We ran r2SCAN+rVV10 on the band of the Sn-Cl stretch of Cl bonded to Sn (one mode per cell) at the reacting site after the step MoO2Cl2 → MoO2Cl* + Cl* on bare rutile SnO2(110) (1.3 nm² cell) (remark: such values missed their lab check in r2SCAN+rVV10; the product may have lower forms; less sure, as it couples to atoms that were held) and found that its harm. freq. is 353 1/cm.
We ran GGA-PBEsol on the band of the O-H stretch of weakly hydrogen-bonded OH bonded to Si (the 3rd highest in wavenumber of 3 such; one mode per cell) at the reacting site after the step Hf-O-H* + ZrCl4 → Hf-O-ZrCl3* + HCl (earlier: HfCl4 binds at O-H and loses Cl as HCl, then H2O replaces the grafted group's Cl with OH, releasing HCl (three times)) on Q³ α-cristobalite SiO2(101) surface (4.9 SiOH nm⁻²) (1.6 nm² cell) (remark: the product may have lower forms) and found that its d_avg of the bonds involved in the stretching mode is 0.988 Å.
When the exchange reaction BCl2CH3(g) + Al(CH3)3(g) → BCl(CH3)2(g) + Al(CH3)2Cl(g) is calculated with ωB97M-V//ωB97X-D3(BJ) (remark: not checked against measurements), the activation enthalpy at 298 K relative to the separated reactants on the singlet surface is -10.3 kJ/mol.
We ran GGA-PBEsol on S-doped rutile TiO2 (1 S replacing O in 16 formula units) (stress-free, space group Fmm2, the ideal rutile cell's axes a ≤ b) (remark: not checked against measurements; the rutile cell can't hold a distortion that may lower it; undoped rutile TiO2 comes out much too soft; includes local shifts around the defects) and found that its mean Ti polar displacement ⟨u_a⟩ is 0.017 Å, its b component of the average Ti polar displacement is 0.017 Å and its mean polar displacement Δ_Ti along c is 0.000 Å.
We ran PBEsol on r2SCAN+rVV10 geometries on a freestanding (-111)-oriented monoclinic HfO2 (P21/c) thin film with a thickness of 6 cation layers (with 2 H2O taken up on each face, doped with 2 N for O and 1 O vacancy per 44 Å² cell, dopants in the middle layers) (remark: not checked against measurements; sensitive to the arrangement of H) and found that its absolute change in vacuum-level offset upon doping is 0.28 eV.
We ran DLPNO-CCSD(T)/CBS//B3LYP-D4 plus ωB97M-V/SMD solvation on the reaction of F⁻ with the SiGe oxide cluster model Ge(OH)3-OSiH3 that breaks the Ge–O bond in aqueous solution (1 further explicit water, etchant at 1 mol/L, associative path) (remark: this method missed its lab check; with so few waters the barrier may be far off) and found that its Gibbs free energy barrier at 25 °C (largest rise from the reactants or any preceding minimum) is 52.5 kJ/mol and its log₁₀(k_TST/s⁻¹) per bond (25 °C, [etchant] = 1 M) is 3.6.
When the Ni_{Zr} defect in m-ZrO2 (charge 0, spin 1, about C1 symmetry, nucleus: Zr with 7 O at 2.05 to 2.28 Å, 3.87 Å from the atom with the most spin) is calculated with PBEsol on HSE06 geometries (remark: hardly checked against measurements for such a metal; a lower, rearranged state exists; not a gapped ground state in this method; the isotropic part is numerically unsure by about 3 MHz; the isotropic part lacks core polarization), the isotropic hyperfine parameter a for zirconium-91 is 3.43 MHz.
When the Ag_{Al} defect in ordered Ga0.75Al0.25P [P-43m] (an ordered alloy) is calculated with HSE, the emission FWHM at 300 K for electron capture in charge state -1 is 0.24 eV.
When the Ru_{i} defect in rhombohedral BaTiO3 is calculated with r2SCAN with HSE06 band edges (remark: not converged with the cell's size; a lower state may be missing; less sure for a partly filled d or f shell; a charge may not be stable; an unsure finite-size correction; the carriers may be the host's own; the host's gap is unsure), the (6+/5+) CTL above the VBM is 0.24 eV and the (6+/5+) CTL below the CBM is 3.72 eV.
When the reaction 5 Ti(CH3)Cl3(g) + 11 Si2H6(g) → Ti5Si3(s) + 15 SiH3Cl(g) + 4 SiH4(g) + 5 CH4(g) is calculated with ωB97M-V with measured sublimation enthalpies and rev-vdW-DF2's formation energy of the solid (remark: this method missed its lab check), the reaction enthalpy at 298 K is -9.74 eV.
When Zn cluster with 5 atoms on Rh(111) (unreacted with the surface) is calculated with GGA-PBEsol (remark: the same calculation in r2SCAN+rVV10 missed its lab check; a larger cell may hold a lower, longer shape), the E_upright/heaped − E_flat is 0.74 eV.
When the reaction SiH3N(CH3)2* → N(CH3)2* + SiH3* on the Ni/Si termination of NiSi(111) precovered by Cl at 6.9 per nm² (1.16 nm² cell) is calculated with rev-vdW-DF2 (remark: this method missed its lab check on clean surfaces' barriers; the layer rearranges into a higher form than its reference, and a lower one may exist; only an estimate, as no saddle converged), the E_a from the adsorbed reactant is 1.40 eV and the energy of the activated complex relative to the reactant in the gas phase is 0.66 eV.
We ran PBEsol (partly with r2SCAN force constants) + T-matrix and Boltzmann transport on Er on Ga's site in zinc-blende GaSb [F-43m] (neutral, Er relaxed off the site, like an interstitial beside a vacancy) (remark: the same calculation in r2SCAN missed its lab check; from a small supercell, whose images affect the defect strongly; the host's gap nearly or wholly closes in this functional) and found that its phonon thermal conductivity at 300 K and a defect density of 1 × 10¹⁷ cm⁻³ is 29.6 W m-1 K-1, its lattice thermal conductivity κ_L (300 K, 1e18 defects/cm³) is 27.2 W m-1 K-1, its 300 K lattice thermal conductivity at a defect density of 1E19 cm-3 is 19.4 W m-1 K-1, its phonon thermal conductivity at 300 K and a defect density of 1 × 10²⁰ cm⁻³ is 9.48 W m-1 K-1 and its lattice thermal conductivity at 300 K for a defect concentration of 1 × 10²¹ cm⁻³ is 3.68 W m-1 K-1.
When C_{Ge}-C_{Ge} in Ge (net spin 1 μB at charge -1 and 0 μB at charge -2) is calculated with HISS (remark: the spin is unsure; the pair isn't bound at some charges; such values missed their lab check), the PL FWHM (0 K, hole capture, initial charge -2) is 0.14 eV.
When a Ta adatom on Pt(100) is calculated with transition-state theory on r2SCAN+rVV10 (remark: this method missed its lab check on barriers; the adatom is metastable, as it's lower once it enters or rearranges the surface; the prefactor is assumed, and may be tenfold off), the exchange rate per path with a surface atom at 25 °C is 7.8e+09 s⁻¹, the exchange rate per path with a surface atom at 100 °C is 2.5e+10 s⁻¹ and the exchange rate per path with a surface atom at 250 °C is 9.7e+10 s⁻¹.
We ran collision-limit rate theory on r2SCAN-D4//ωB97X-D3(BJ) on the gas-phase protolysis MoO(NH2)3Cl + NH3 → MoO(NH2)4 + HCl (remark: the same calculation in ωB97M-V missed its lab check on rates; no saddle was found, and the real rate may be far lower) and found that its log10 of an upper bound on the high-pressure-limit rate coefficient in cm³ molecule⁻¹ s⁻¹ at 100 °C is -23.0, its log10 of an upper bound on the high-pressure-limit rate coefficient in cm³ molecule⁻¹ s⁻¹ at 200 °C is -20.1, its log10 of an upper bound on the high-pressure-limit rate coefficient in cm³ molecule⁻¹ s⁻¹ at 300 °C is -18.1 and its log10 of an upper bound on the high-pressure-limit rate coefficient in cm³ molecule⁻¹ s⁻¹ at 400 °C is -16.7.
We ran rev-vdW-DF2 on atomic O adsorbed on Ru(0001) precovered with 1.9 (MeCp) per nm² (1.59 nm² cell) and found that its total net Bader charge summed over the adsorbate atoms is -0.89 e, its change in work function due to adsorption is 0.01 eV and its highest adsorbate normal-mode frequency (harmonic approximation) is 463 1/cm.
When Cd on Ga's site next to Cd on Ga's site in zinc-blende GaP [F-43m] (charge -1, spin 1/2, about C2v symmetry, nucleus: Ga with 4 P at 2.33 to 2.37 Å, 4.48 Å from the atom with the most spin, mean of 4 alike) is calculated with DD-PBE0 on HSE06 geometries, the atomic spin population (Voronoi partitioning) is 0.000 electrons.
We ran transition-state theory on HSE06-D3(BJ)//r2SCAN+rVV10 on the reaction O-H* + AlMe3 → O-AlMe2* + CH4 (first ligand exchange) on AlN(10-10), with one OH on each top Al and one H on each top N (0.93 nm² cell) (remark: r2SCAN+rVV10 missed its lab check on barriers) and found that its common logarithm of the rate coefficient in s⁻¹ for reaction from the adsorbed state at T = 100 °C is 4.3, its common logarithm of the rate coefficient in s⁻¹ for reaction from the adsorbed state at T = 200 °C is 6.1, its common logarithm of the rate coefficient in s⁻¹ for reaction from the adsorbed state at T = 300 °C is 7.2 and its common logarithm of the rate coefficient in s⁻¹ for reaction from the adsorbed state at T = 400 °C is 8.1.
When the reaction Ag* + Cl* + TMEDA(g) → Ag vacancy + AgCl(TMEDA)(g) (TMEDA = tetramethylethylenediamine) at a top Ag atom (originally bonded to 4 Cl) on AgCl(100) (1.81 nm² cell) is calculated with RPBE//r2SCAN+rVV10 (remark: not checked against measurements; the whole slab distorted, so it may not be the real surface), the net reaction energy per atom removed is -0.07 eV.
When a Cl atom (in Cl3Zr; bonded to Zr; accepting an H bond from N; one of 3 alike) of the adsorbed product of the step N-H* + ZrCl4 → N-ZrCl3* + HCl on NH-terminated TiN(111) (1 ML of NH on the sites of the next N layer) (coverage 1.08 per nm²) is calculated with r2SCAN+rVV10 (remark: an idealized termination; the product may have lower forms), the chlorine–zirconium bond length is 2.43 Å, the hydrogen-bond distance to the H of the donor N–H group is 2.25 Å and the height above the topmost non-hydrogen atom of the adsorbate-free surface is 2.9 Å.
We ran DFT-LDA on a bilayer of GaSe-type Ga2SeTe (Se-Ga-Ga-Te from the bottom) on ZrSe2 sliding from AbC AccA to AbC BaaB stacking (sites lettered from the bottom, anions in capitals, strained to a common lattice) (remark: not checked against measurements; rough, as the gap is nearly or fully closed) and found that its Δ(V_vac,top − V_vac,bottom) is -25.8 mV, its switchable 2D polarization (half the absolute change in out-of-plane dipole moment per unit area) is 0.114 pC/m, its ΔE_s per unit cell, starting from AbC AccA stacking is 26.41 meV per unit cell, its sliding barrier per area out of AbC AccA stacking is 2.124 meV Å⁻², its sliding barrier per unit cell out of AbC BaaB stacking is 6.89 meV per unit cell and its interlayer shear strength (τ_max) starting from AbC AccA stacking is 407 MPa.
We ran r2SCAN+rVV10//rev-vdW-DF2 on NH2NH adsorbed on Ir(211) precovered with 1.6 (Cp) per nm² (1.82 nm² cell) (remark: the same calculation in rev-vdW-DF2 missed its lab check on clean surfaces) and found that its formation energy with NH3(g) and H2(g) as reference states is 0.28 eV.
We ran r2SCAN on HSE06 geometries on Li_{Ga}-Fe_{Ga} in GaN (charge +1, spin 3, about Cs symmetry, nucleus: Ga with 4 N at 1.93 to 1.95 Å, 4.54 Å from the atom with the most spin, mean of 2 alike) (remark: may be spin-contaminated) and found that its C_Q(⁶⁹Ga) is 12.0 MHz and its atomic spin population (Voronoi partitioning) is -0.006 electrons.